Computed values

Q: What does harmonic transition-state theory on r2SCAN+rVV10//rev-vdW-DF2 give for the loss of one H atom from adsorbed SiH3 to the Ru(10-11) surface, leaving SiH2* and H* (remark: the same calculation in rev-vdW-DF2 missed its lab check on barriers)?
A: The log10 of the backward rate constant in s⁻¹ (300 °C, per site at unit coverages) is 10.1.

Task: estimate the harmonic transition-state theory on RPBE//rev-vdW-DF2 result for the reaction Si2H6* + Br* → SiH3SiH2* + HBr* on Si-terminated C54-TiSi2(111) precovered with 8.8 Br per nm² (1.36 nm² cell) (remark: the surface itself rearranges; an adsorbed state may be short-lived; the layer rearranges into a higher form than its reference, and a lower one may exist; the layer has a lower arrangement that the search missed; the barrier may be too high, as the path starts above the reactants' lowest state; the layer rearranges into a lower form than its reference; the search may have missed a lower arrangement of the layer; may include a further rebuilding of the surface; the layer is metastable).
Answer: log10 of the backward rate constant in s⁻¹ (300 °C, per site at unit coverages) 3.4

Task: estimate the harmonic transition-state theory on RPBE//rev-vdW-DF2 result for the reaction MoO(acac)2(OH)* → MoO2(acac)2* + H* on Mo(110) (acac: acetylacetonate) (remark: the program warned about an electronic state; a lower minimum than the products' lies just after the saddle).
Answer: log10 of the backward rate constant in s⁻¹ (300 °C, per site at unit coverages) -7.7

Q: What does harmonic transition-state theory on r2SCAN+rVV10//rev-vdW-DF2 give for the reaction SiH2Cl* → SiHCl* + H* on Si-terminated hexagonal MoSi2(10-11) (remark: the same calculation in rev-vdW-DF2 missed its lab check on barriers; no saddle, as the path falls straight to the products)?
A: The log10 of the backward rate constant in s⁻¹ (300 °C, per site at unit coverages) is 7.1.

Task: estimate the harmonic transition-state theory on rev-vdW-DF2 result for the reaction CuH* → Cu* + H* on Al-terminated θ-CuAl2(001) (remark: this method missed its lab check on barriers; the surface itself rearranges; a lower minimum than the products' lies just after the saddle).
Answer: log10 of the backward rate constant in s⁻¹ (300 °C, per site at unit coverages) 12.1

Q: What does harmonic transition-state theory on RPBE//rev-vdW-DF2 give for the surface reaction SiHCl3* → SiHCl2* + Cl* on the Si-terminated IrSi(011) surface (axes b < a < c) (remark: the path may rise further; only an estimate, as no saddle converged)?
A: The log10 of the backward rate constant in s⁻¹ (300 °C, per site at unit coverages) is -2.0 and the log10 of the reaction probability per collision from the gas (300 °C) is -7.8.

Q: What does harmonic transition-state theory on rev-vdW-DF2 give for the reaction Ni(iPr-dad)* → Ni* + iPr-dad* on Ni/Si-terminated NiSi(111) (iPr-dad: 1,4-diisopropyl-1,4-diazabutadiene) (remark: this method missed its lab check on barriers; the surface itself rearranges; the barrier may be too low, as DFT didn't follow the whole path; the barrier may be far too high, as the path may not begin at the reactant's lowest pose)?
A: The log10 of the backward rate constant in s⁻¹ (300 °C, per site at unit coverages) is 0.2.

Task: estimate the harmonic transition-state theory on RPBE//rev-vdW-DF2 result for the reaction NH* → H* + N* on Rh(111) precovered with 4.0 C per nm² (1.01 nm² cell).
Answer: log10 of the backward rate constant in s⁻¹ (300 °C, per site at unit coverages) 5.6

Task: estimate the harmonic transition-state theory on rev-vdW-DF2 result for the reaction HI* → H* + I* on Sc/Si-terminated ScSi(010) (axes c < a < b) (remark: this method missed its lab check on barriers; the program warned about an electronic state; the saddle is mainly another motion than the bond's breaking).
Answer: log10 of the backward rate constant in s⁻¹ (300 °C, per site at unit coverages) -8.6

Q: What does harmonic transition-state theory on r2SCAN+rVV10//rev-vdW-DF2 give for the reaction Mo((CH3)3CN)(NH)* → Mo((CH3)3CNH)N* on Mo/N-terminated β-Mo2N(001) (remark: the same calculation in rev-vdW-DF2 missed its lab check on barriers)?
A: The log10 of the backward rate constant in s⁻¹ (300 °C) is -4.8.

Task: estimate the harmonic transition-state theory on RPBE//rev-vdW-DF2 result for *SiF3I → *SiF2I + *F on TaSi2(10-12) (Si-terminated) (remark: a lower path, on which other bonds change too, may exist).
Answer: log10 of the backward rate constant in s⁻¹ (300 °C, per site at unit coverages) 0.2 and log10 of the reaction probability per collision from the gas (300 °C) -15.3

Q: What does harmonic transition-state theory on r2SCAN+rVV10//rev-vdW-DF2 give for Si-terminated NiSi2(111): SiCl3OC(CH3)(CHC(CH3)(O))* -> SiCl2OC(CH3)(CHC(CH3)(O))* + Cl* (remark: the same calculation in rev-vdW-DF2 missed its lab check on barriers)?
A: The log10 of the backward rate constant in s⁻¹ (300 °C, per site at unit coverages) is -6.4 and the log10 of the reaction probability per collision from the gas (300 °C) is -0.4.

Task: estimate the harmonic transition-state theory on RPBE//rev-vdW-DF2 result for the reaction SiI3N(C(CH3)(NCH3))(CH3)* → SiI2N(C(CH3)(NCH3))(CH3)* + I* on Si-terminated CoSi2(111).
Answer: log10 of the backward rate constant in s⁻¹ (300 °C, per site at unit coverages) -5.1 and log10 of the reaction probability per collision from the gas (300 °C) -19.1

Task: estimate the harmonic transition-state theory on rev-vdW-DF2 result for the reaction Al(CH3)2* + RhF6* → Al(CH3)2F* + RhF5* on Al/Rh-terminated RhAl(110) (remark: this method missed its lab check on barriers; only an estimate, as no saddle converged).
Answer: log10 of the backward rate constant in s⁻¹ (300 °C, per site at unit coverages) -23.5

Q: What does harmonic transition-state theory on rev-vdW-DF2 give for the reaction Ni(CH2CHCH2)(Cp)* → Ni(cyclo[CCHCHCHCH])(CH2CHCH2)* + H* on Al/Ni-terminated NiAl(110) precovered with 12.8 Al per nm² (0.94 nm² cell) (remark: this method missed its lab check on clean surfaces' barriers; the surface itself rearranges; an adsorbed state may be short-lived)?
A: The log10 of the backward rate constant in s⁻¹ (300 °C, per site at unit coverages) is -6.7.

Task: estimate the harmonic transition-state theory on rev-vdW-DF2 result for the elementary step TiI4* + AlCl2* → AlCl2I* + TiI3* on the Al-terminated (110) surface of γ-TiAl (remark: this method missed its lab check on barriers; DFT didn't follow the whole path).
Answer: log10 of the backward rate constant in s⁻¹ (300 °C, per site at unit coverages) -1.0

Task: estimate the harmonic transition-state theory on rev-vdW-DF2 result for the elementary step Ta(CH3)3Cl2* + Al(CH3)2* → Ta(CH3)3Cl* + Al(CH3)2Cl* on Al-terminated Al3Ta(110) (remark: this method missed its lab check on barriers; only an estimate, as no saddle converged).
Answer: log10 of the backward rate constant in s⁻¹ (300 °C, per site at unit coverages) -6.9

Task: estimate the harmonic transition-state theory on rev-vdW-DF2 result for the dissociation of adsorbed Ti(NH3)F4 into adsorbed Ti(NH3)F3 and F on the N/Ti-terminated TiN(100) surface (remark: this method missed its lab check on barriers; a lower minimum than the products' lies just after the saddle).
Answer: log10 of the backward rate constant in s⁻¹ (300 °C, per site at unit coverages) 8.2

Task: estimate the harmonic transition-state theory on optB88-vdW//rev-vdW-DF2 result for the loss of one H atom from adsorbed SiH2(CH3)2 to the Ir(111) surface, leaving SiH(CH3)2* and H* (remark: the same calculation in rev-vdW-DF2 missed its lab check on barriers; it probably has a faster way to split; no saddle, as the path falls straight to the products; a reactant or product has no intact minimum).
Answer: log10 of the backward rate constant in s⁻¹ (300 °C, per site at unit coverages) 1.2

Q: What does harmonic transition-state theory on rev-vdW-DF2 give for the surface reaction Al(CH3CH(CH2)CH3)(acac)(ads) → Al(CH3CH(CH2)CH3)(ads) + acac(ads) on CoAl(110) with Al/Co termination (acac: acetylacetonate) (remark: this method missed its lab check on barriers; the saddle has no imaginary mode on a rigid slab; DFT didn't follow the whole path)?
A: The log10 of the backward rate constant in s⁻¹ (300 °C, per site at unit coverages) is 10.5.

Q: What does harmonic transition-state theory on optB88-vdW//rev-vdW-DF2 give for the reaction chain-C6* → 2 CCC* on Si-terminated tetragonal WSi2(112) (chain-C6: a chain of bare carbon atoms) (remark: the same calculation in rev-vdW-DF2 missed its lab check on barriers; the surface itself rearranges)?
A: The log10 of the backward rate constant in s⁻¹ (300 °C, per site at unit coverages) is -4.4.

Q: What does harmonic transition-state theory on rev-vdW-DF2 give for the reaction CH2CC* → CHCC* + H* on Si-terminated NbSi2(10-12) (remark: this method missed its lab check on barriers; the surface itself rearranges)?
A: The log10 of the backward rate constant in s⁻¹ (300 °C, per site at unit coverages) is 3.8.

Task: estimate the harmonic transition-state theory on r2SCAN+rVV10//rev-vdW-DF2 result for the reaction Co(CO)3(NO)* + O* → Co(CO)2(NO)* + CO2* on the Co(0001) surface (remark: the same calculation in rev-vdW-DF2 missed its lab check on barriers; its magnetic state may differ from rev-vdW-DF2's; only an estimate, as no saddle converged).
Answer: log10 of the backward rate constant in s⁻¹ (300 °C, per site at unit coverages) 6.6